formula & space group & case & theory & calculated energy gap [eV] \\
\hline
RuZn4 & I4/m, tetragonal & (110) slab, 13.2 Å thick & GGA-PBEsol & 0.00 \\
Sc3Ru2Pt & - & (101) film, approx. thickness: 12 Å, orientation: {310} (parent cubic basis) & rev-vdW-DF2 & 0.00 \\